First-principles data

| crystal | space group | case | functional | binding energy Eb (N_{C}• + Sc_{Si}′ -> (N_{C}-Sc_{Si})×, > 0 is attractive) [eV] |
|---|---|---|---|---|
| 4H-carborundum | P6₃mc | N_{C}-Sc_{Si} complex | DFT-HSE06 | 1.46 |